Calculated properties

- SrTaO3 in #74: HSE06 theoretical band gap with SOC 0.00 eV
- LaNi2Au in #51: r²SCAN theoretical band gap with SOC 0.00 eV